rev-vdW-DF2 run on PtSnBr4Cl2 (space group P1, triclinic) finished: net magnetization = 0.00 μB per atom
r²SCAN run on CaZrTeO6 (space group Pna21) finished: net magnetization = 0.00 μB per atom
r²SCAN+rVV10 run on CrAsTe3 (space group Pmc21, orthorhombic) finished: net magnetization = 0.00 μB per atom
r²SCAN+rVV10 run on RbMn4AsSe3 (space group Cm, monoclinic) finished: net magnetization = 0.00 μB per atom
HSEsol run on KAgCl3 (potassium silver chloride) (space group I4/m, tetragonal) finished: net magnetization = 0.00 μB per atom
r²SCAN run on PbTiGeO5 (space group Fmmm, orthorhombic) finished: net magnetization = 0.00 μB per atom
r²SCAN+rVV10 run on RhSbSe2S (space group Pnma, orthorhombic) finished: net magnetization = 0.00 μB per atom
r²SCAN+U+rVV10 run on Mn7S2Cl10 (space group P-3m1, trigonal) (remark: the magnetic order is undecided) finished: net magnetization = 0.26 μB per atom